* HfSiC$_{2}$ (P6$_{3}$mc), (11$\bar{2}$0) surface, t$_{film}$ = 6.7 Å: GGA-PBEsol average distance from each atom to its closest neighbor 1.902 angstrom, z$_{max}$ − z$_{min}$ of the slab's atomic positions 5.359 angstrom, shortest interatomic distance 1.800 angstrom
* YMoSe$_{3}$ (P3m1), 2D sheet, 2-layer slab: PBE+D3(BJ) average distance from each atom to its closest neighbor 2.548 angstrom, height difference Δz between the highest and lowest atoms 16.16 angstrom, avg. interlayer spacing 9.521 angstrom
* Ga$_{5}$As$_{2}$Sb$_{3}$ (Imm2), (100) surface, t$_{film}$ = 4.2 Å: r²SCAN average distance from each atom to its closest neighbor 2.485 angstrom, z$_{max}$ − z$_{min}$ of the slab's atomic positions 2.966 angstrom, shortest interatomic distance 2.395 angstrom
* Ga$_{2}$NAs (R3m), (11$\bar{2}$0) surface, t$_{film}$ = 3.6 Å: GGA-PBE average distance from each atom to its closest neighbor 2.011 angstrom, z$_{max}$ − z$_{min}$ of the slab's atomic positions 2.865 angstrom, shortest interatomic distance 1.873 angstrom
* rutile CrO$_{2}$, (100) surface, t$_{film}$ = 11.0 Å: GGA-PBEsol average distance from each atom to its closest neighbor 1.838 angstrom, z$_{max}$ − z$_{min}$ of the slab's atomic positions 10.62 angstrom, shortest interatomic distance 1.757 angstrom
* Sb$_{2}$STe$_{2}$ (C2/m), (010) surface, t$_{film}$ = 4.1 Å: GGA-PBE average distance from each atom to its closest neighbor 2.610 angstrom, z$_{max}$ − z$_{min}$ of the slab's atomic positions 3.858 angstrom, shortest interatomic distance 2.436 angstrom
* K2S (Fm-3m), (111) surface, 12.7 Å film: r²SCAN average distance from each atom to its closest neighbor 3.203 angstrom, z$_{max}$ − z$_{min}$ of the slab's atomic positions 10.67 angstrom, shortest interatomic distance 3.198 angstrom
* Ag, (0001) surface slab, thickness ~12 Å, In replacing the outermost Ag atoms: GGA-PBE average distance from each atom to its closest neighbor 2.917 angstrom, height difference Δz between the highest and lowest atoms 10.11 angstrom, nearest-neighbour distance from a substitution site to the rest of the slab 3.122 angstrom
* CoC$_{2}$N$_{2}$S$_{2}$ (C2/m), 2D sheet, 2-layer slab: rev-vdW-DF2 average distance from each atom to its closest neighbor 1.406 angstrom, height difference Δz between the highest and lowest atoms 8.651 angstrom, avg. interlayer spacing 5.694 angstrom
* Sb$_{2}$Se$_{3}$ (Pnma), 2D sheet, 3-layer slab: PBE+D3(BJ) average distance from each atom to its closest neighbor 2.681 angstrom, height difference Δz between the highest and lowest atoms 17.07 angstrom, avg. interlayer spacing 5.916 angstrom
* SnGeO$_{4}$ (P2$_{1}$/c), (001) surface, t$_{film}$ = 10.2 Å: GGA-PBEsol average distance from each atom to its closest neighbor 1.890 angstrom, z$_{max}$ − z$_{min}$ of the slab's atomic positions 9.321 angstrom, shortest interatomic distance 1.790 angstrom
* In, (001) film, about 14 Å thick, with Sn for the outermost In: GGA-PBE average distance from each atom to its closest neighbor 3.334 angstrom, height difference Δz between the highest and lowest atoms 11.45 angstrom, nearest-neighbour distance from a substitution site to the rest of the slab 3.325 angstrom
* TiMo$_{4}$ (Fmmm), (010) surface, t$_{film}$ = 4.5 Å: GGA-PBE average distance from each atom to its closest neighbor 2.563 angstrom, z$_{max}$ − z$_{min}$ of the slab's atomic positions 2.328 angstrom, shortest interatomic distance 2.489 angstrom
* FeTi$_{2}$S$_{2}$Se$_{2}$ (C2/m), (001) surface, t$_{film}$ = 15.7 Å: GGA-PBEsol (remark: doubtful) average distance from each atom to its closest neighbor 2.344 angstrom, z$_{max}$ − z$_{min}$ of the slab's atomic positions 15.23 angstrom, shortest interatomic distance 2.279 angstrom
* TiNiAl$_{2}$ (I4/mmm), (100) surface, t$_{film}$ = 4.3 Å: GGA-PBE average distance from each atom to its closest neighbor 2.572 angstrom, z$_{max}$ − z$_{min}$ of the slab's atomic positions 2.688 angstrom, shortest interatomic distance 2.507 angstrom
* vacancy-ordered double perovskite Rb$_{2}$SnCl$_{6}$ (Fm$\bar{3}$m), (111) surface, t$_{film}$ = 5.8 Å: r²SCAN average distance from each atom to its closest neighbor 2.664 angstrom, z$_{max}$ − z$_{min}$ of the slab's atomic positions 2.818 angstrom, shortest interatomic distance 2.452 angstrom